When an In atom (bonded to 5 O at 2.07 to 2.22 Å) in amorphous In2O3 (defect-free, quenched sample 5) is calculated with r2SCAN meta-GGA (remark: such values missed their lab check, which had only other elements; a learned potential made the glass), the quadrupole coupling constant C_Q of ¹¹⁵In is 123 MHz and the asymmetry parameter of the nuclear quadrupole interaction is 0.48.

We ran LAK on r2SCAN geometries on an In atom (with a share of the trapped electrons; neighbours O at 2.10, 2.17 and 2.28 Å; nearest metal Ga at 2.66 Å; 1.72 Å from the defect) at an O vacancy with one H 3.6 Å away (charge -1; as H on metal; the missing O was bonded to 1 In, 2 Ga and 1 Zn; the metals nearest to the vacant site are Ga at 1.3 Å, In at 1.7 Å, Zn at 2.7 Å, Ga at 3.1 Å and Zn at 3.3 Å) in amorphous In-Ga-Zn oxide (In:Ga:Zn = 2:1:3) (remark: such values missed their lab check, which had only other elements; a learned potential made the glass; metals trap two of the electrons, and in HSE06 such forms are almost never as stable as charge +1; the sign means little, as η is near 1) and found that its quadrupole coupling constant C_Q of ¹¹⁵In is -325 MHz and its asymmetry parameter of the nuclear quadrupole interaction is 0.89.

We ran r2SCAN meta-GGA on an In atom (bonded to 6 O at 2.03 to 2.52 Å) in amorphous In-Ga oxide (In:Ga = 3:1) (defect-free, quenched sample 8) (remark: such values missed their lab check, which had only other elements; a learned potential made the glass) and found that its quadrupole coupling constant C_Q of ¹¹⁵In is -372 MHz and its asymmetry parameter of the nuclear quadrupole interaction is 0.53.

We ran LAK on r2SCAN geometries on an In atom (neighbours O at 2.11, 2.13, 2.17 and 2.23 Å; H at 1.79 Å; nearest metal Zn at 3.02 Å; 1.79 Å from the defect) at an O vacancy with one H 2.3 Å away (charge -1; as H on metal; the missing O was bonded to 3 In and 1 Ga; the metals nearest to the vacant site are In at 1.9 Å, In at 1.9 Å, Ga at 2.1 Å, In at 2.6 Å and Ga at 3.6 Å) in am-InGaZnO4 (remark: such values missed their lab check, which had only other elements; a learned potential made the glass; it may ionize in a larger cell; metals trap two of the electrons, and in HSE06 such forms are almost never as stable as charge +1) and found that its quadrupole coupling constant C_Q of ¹¹⁵In is 242 MHz and its asymmetry parameter of the nuclear quadrupole interaction is 0.78.

When an In atom (bonded to 5 O at 2.07 to 2.23 Å) in amorphous indium gallium oxide with an atomic In:Ga ratio of 2:1 (defect-free quenched configuration #8) is calculated with HSE06 on r2SCAN geometries (remark: such values missed their lab check, which had only other elements; a learned potential made the glass; the sign means little, as η is near 1), the quadrupole coupling constant C_Q of ¹¹⁵In is 154 MHz.

We ran r2SCAN meta-GGA on an In atom (bonded to 5 O; 3.45 Å from the defect) at an O vacancy with one H 2.9 Å away (charge -1; as H on metal; the missing O was bonded to 2 In, 1 Ga and 1 Zn; the metals nearest to the vacant site are Ga at 1.6 Å, In at 1.9 Å, Zn at 2.3 Å, In at 2.3 Å and Zn at 3.0 Å) in amorphous multicomponent oxide with In, Ga and Zn cations in a mole ratio of 2:1:1 (remark: such values missed their lab check, which had only other elements; a learned potential made the glass; it may ionize in a larger cell; metals trap two of the electrons, and in HSE06 such forms are almost never as stable as charge +1) and found that its quadrupole coupling constant C_Q of ¹¹⁵In is 252 MHz and its asymmetry parameter of the nuclear quadrupole interaction is 0.51.

When an In atom (bonded to 6 O at 2.12 to 2.43 Å) in amorphous indium zinc oxide with an atomic In:Zn ratio of 5:1 (defect-free quenched configuration #4) is calculated with HSE06 on r2SCAN geometries (remark: such values missed their lab check, which had only other elements; a learned potential made the glass), the quadrupole coupling constant C_Q of ¹¹⁵In is -257 MHz.

When an In atom (bonded to 5 O; 2.69 Å from the defect) at interstitial H (charge -1; as a hydroxyl; nearest metals In at 2.6 Å, In at 2.7 Å, In at 2.8 Å, Zn at 3.2 Å and In at 3.2 Å) in amorphous multicomponent oxide with In, Ga and Zn cations in a mole ratio of 4:1:1 is calculated with r2SCAN meta-GGA (remark: such values missed their lab check, which had only other elements; a learned potential made the glass; it may ionize in a larger cell; metals trap two of the electrons, and in HSE06 such forms are almost never as stable as charge +1), the quadrupole coupling constant C_Q of ¹¹⁵In is 191 MHz and the asymmetry parameter of the nuclear quadrupole interaction is 0.56.

When an In atom (bonded to 6 O; 3.36 Å from the defect) at an O vacancy holding two H (charge 0; as two H on metals; the missing O was bonded to 1 In and 2 Zn; nearest metals Zn at 2.0 Å, In at 2.0 Å, Zn at 2.3 Å, In at 3.2 Å and Ga at 3.5 Å) in amorphous multicomponent oxide with In, Ga and Zn cations in a mole ratio of 3:1:2 is calculated with LAK on r2SCAN geometries (remark: such values missed their lab check, which had only other elements; a learned potential made the glass), the quadrupole coupling constant C_Q of ¹¹⁵In is -109 MHz.

When an In atom (bonded to 5 O; 3.87 Å from the defect) at interstitial H (charge -1; as H on metal; nearest metals Ga at 1.6 Å, In at 2.9 Å, In at 3.1 Å, Zn at 3.2 Å and In at 3.3 Å) in amorphous multicomponent oxide with In, Ga and Zn cations in a mole ratio of 10:1:1 is calculated with HSE06 on r2SCAN geometries (remark: such values missed their lab check, which had only other elements; a learned potential made the glass; the structure isn't a minimum in HSE06; usually not the lowest form at this charge), the quadrupole coupling constant C_Q of ¹¹⁵In is 194 MHz.

We ran HSE06 on r2SCAN geometries on an In atom (bonded to 5 O; 3.04 Å from the defect) at an O vacancy holding two H (charge 0; as two H on metals; the missing O was bonded to 3 In and 1 Zn; nearest metals In at 2.1 Å, In at 2.1 Å, Zn at 2.3 Å, In at 2.5 Å and Zn at 2.9 Å) in amorphous multicomponent oxide with In, Ga and Zn cations in a mole ratio of 3:1:1 (remark: such values missed their lab check, which had only other elements; a learned potential made the glass) and found that its quadrupole coupling constant C_Q of ¹¹⁵In is -167 MHz.

We ran r2SCAN meta-GGA on an In atom (bonded to 5 O at 2.10 to 2.17 Å) in amorphous In-Zn oxide (In:Zn = 2:1) (defect-free, quenched sample 5) (remark: such values missed their lab check, which had only other elements; a learned potential made the glass; the sign means little, as η is near 1) and found that its quadrupole coupling constant C_Q of ¹¹⁵In is 211 MHz and its asymmetry parameter of the nuclear quadrupole interaction is 0.93.